DFT results

compound  space group  theory  volume [Å³ per atom]
TaNb4Ni4P4  I4/m, No. 87  DFT (r2SCAN)  13.3
BaY2WTe6  P-3m1  DFT (r2SCAN)  32.8